1. LaZrGe (I4/mmm), (001) surface: RPBE N adsorption energy (RPBE) -0.55 eV
2. Si–28% Ge alloy with gallium doping of 10^19.91 cm⁻³, grown at 760 °C under a hydrogen partial pressure of 10^−1 bar and post-annealed at 300 °C: HSE (25% exact exchange in Si, 33% in Ge) acceptor transition level relative to the VBM 0.0397 eV